According to PBEsol, Li2NbBiO6 (R3) has a directionally averaged hole effective mass (harmonic mean) of 2.054 m_e.